Simulation summary

Formula	Symmetry	Theory	Volume [Å^3/atom]
Cu2HgGeSe3S	Cm	r²SCAN	22.3